Calculated properties

HSE06 predicts that an O vacancy near the interface of nitrided SiO2 on 4H-SiC(11-20) (0.6 Å into the amorphous SiO2 from interface 1, at a site bonded to 2 Si) (remark: one site in one model; a metastable level; this method missed its lab check) has a defect level (+2/+1) above E<sub>V</sub> of 4H-SiC of 0.33 eV, an E<sub>C</sub> − E(+2/+1) for 4H-SiC of 2.80 eV, a Fermi level above the amorphous SiO<sub>2</sub> VBM at which charge states +2 and +1 have equal formation energy of 2.87 eV, an E<sub>CBM</sub>(a-SiO<sub>2</sub>) − ε(+2/+1) of 4.60 eV, a defect level (+1/0) above E<sub>V</sub> of 4H-SiC of 0.15 eV and an E<sub>C</sub> − E(+1/0) for 4H-SiC of 2.98 eV.